Computed values

When ordered HfTe₀.₅S₁.₅ (C2/m) is calculated with DFT-HSE06, the theoretical band gap is 0.54 eV.